Calculated properties

Formula; Space group; Case; Functional; Remark; Result
ordered HgS0.4Se0.4Te0.2; #119; Imm2 site ordering, fraction of unlike pairs = 57%; DFT-PBE; -; average volume per atom 30.6 A^3/atom
HgZn2PAs; P4mm; -; DFT-PBE; doubtful: it includes the strain energy of another functional's geometry; heat of formation 0.11 eV per atom
Co4Rh3Al7; #156; -; SevenNet-l3i5 (machine-learned potential); -; bulk modulus B0 147 GPa
alpha-Ti3C2Si; -; +0.8% biaxial strain parallel to (0001); MACE-MPA-0 (machine-learned potential); -; "E_strained − E_unstrained 2.185 meV/atom; average in-plane normal stress (+ tensile, − compressive) 3.579 GPa"
CuPt-ordered In2SbAs; R3m; -; DFT-PBEsol; -; total-energy difference E − E(ordered P-4m2) 3.302 meV/atom
Bi2Se; #164; +1% biaxial strain parallel to (0001); rVV10; doubtful; E_strained − E_unstrained 1.409 meV/atom
W2B; I4/mcm; -3% biaxial strain in the (001) plane, other dimensions held; DFT-PBE; -; "mean density of states in a window of roughly ±0.2 eV centred on EF 0.530 states/eV per atom; E_strained − E_unstrained 56.52 meV/atom; average in-plane normal stress (+ tensile, − compressive) -26.16 GPa"
Ga5N2As3; #44; at a pressure of 12 GPa; DFT-PBEsol; -; average volume per atom 15.6 A^3/atom
Be3MnAu3Li; R3; -; DFT-PBE; -; "mean density of states in a window of roughly ±0.4 eV centred on EF 0.268 states/eV per atom; largest atomic spin magnetic moment 3.515 μ_B"
WNbS3Se; #156; fixed WVS3Se cell; DFT-r2SCAN; -; mean density of states in a window of roughly ±0.2 eV centred on EF 0.446 states/eV per atom
HfCo6Ge6; #191; -; DFT-PBEsol; -; mean density of states in a window of roughly ±0.4 eV centred on EF 0.701 states/eV per atom
ordered Ge0.25Si0.75O2; #5; -0.8% biaxial strain parallel to (100); rigid-ion Morse (force field); -; average volume per atom 14.2 A^3/atom
ordered PbSe0.6Te0.4; #12; under biaxial strain of +1% in the (001) plane, other dimensions fixed; DFT-PBEsol; -; theoretical bandgap energy 0.43 eV
Ni3Si5Sb; #156; -; DFT (LDA); -; mean density of states in a window of roughly ±0.2 eV centred on EF 0.222 states/eV per atom
chalcopyrite ZnSiAs2; -; -; PET-MAD-S 1.6 (machine-learned potential); -; average volume per atom 21.5 A^3/atom
MnFePtNi; #99; -; DFT-PBEsol; -; heat of formation -0.07 eV per atom